Calculated properties

formula  case  theory  remark  decadic logarithm of the uptake rate ratio r(W(110))/r(SiO<sub>2</sub>) at 150 °C  decadic logarithm of the uptake rate ratio r(W(110))/r(SiO<sub>2</sub>) at 250 °C  decadic logarithm of the uptake rate ratio r(W(110))/r(SiO<sub>2</sub>) at 350 °C
bare W(110) versus amorphous SiO2 with 4.1 OH per nm²  initial uptake of (cyclopentadienyl)tris(dimethylamido)hafnium after the inhibitor 1,3-dimethylimidazol-2-ylidene (100 Pa; a layer with a one-molecule gap in each cell wherever it stays, which leaves SiO2 with none), precursor at 10 Pa  transition-state theory on rev-vdW-DF2//r2SCAN+rVV10 (no better than guessing on published processes)  this method missed its lab check on sticking probabilities; first steps on ideal surfaces, not a film's selectivity; one patch of a glass that a learned potential made; the slab has a lower form; this approach missed its lab check on selectivity; uptake on SiO2 may be too high; uptake on W(110) is rough  -5.1  -6.2  -6.9